Computed values

At the r²SCAN+rVV10 shifted to the HSE06 gap level, CsNaHgSe [P4/nmm] shows a calculated onset above band gap of 0.59 eV, an onset of direct absorption at 10 per μm of 1.84 eV, a direct absorption at 589 nm of 11 per μm and an efficiency of an ideal solar cell 0.5 μm thick by direct absorption of 7.0 %. At the r²SCAN + SOC level, KNbI3Cl3 [R3m, no. 160] shows a valence spin splitting of 0.00 meV, a valence spin splitting coefficient α of 0.07 eV Å, a conduction spin splitting of 0.00 meV and a conduction spin splitting coefficient α of 0.06 eV Å.